Calculated properties

löllingite (FeAs2)
functional: derived from the RPA on formation and cohesion (on PBEsol's orbitals)
compound formation energy per arsenic atom in the random phase approximation: -0.43 eV

B1 ScAs
functional: derived from the RPA on formation and cohesion (on PBEsol's orbitals)
compound formation energy per arsenic atom in the random phase approximation: -2.94 eV